| crystal | system | method | remark | shortest bond from adsorbate H to surface Al [Å] | longest Al-C bond length within the adsorbate [Å] | Al-H bond length within the adsorbate [Å] |
|---|---|---|---|---|---|---|
| AlH(CH3)2 adsorbed on Al-terminated Al3Ta(110) precovered with 8.6 CH3O per nm² | 1.4 nm² cell | rev-vdW-DF2 | the surface itself rearranges; the layer rearranges into a higher form than its reference, and a lower one may exist; an adsorbed state may be short-lived; the layer has a lower arrangement that the search missed | 1.85 | 1.99 | 1.66 |